Simulation summary

Calculations on a neutral Pb atom on Ge's site in hydrogen-passivated germanium (001) surface with 2×1 periodicity (slab model with a 1.28 nm² lateral cell) with r2SCAN+rVV10 (remark: this method missed its lab check) yield a surface-layer segregation energy, referenced to the ninth layer, negative if favourable of -0.04 eV, a layer-9-to-layer-2 segregation energy, negative values favour segregation of -0.18 eV, a third-layer segregation energy between the dimer rows, referenced to the ninth layer, negative if favourable of -0.28 eV, a segregation energy from layer 9 to layer 3 (beneath a dimer row), negative if favorable of 0.11 eV, a fourth-layer segregation energy between the dimer rows, referenced to the ninth layer, negative if favourable of -0.18 eV and a segregation energy from layer 9 to layer 4 (beneath a dimer row), negative if favorable of 0.17 eV.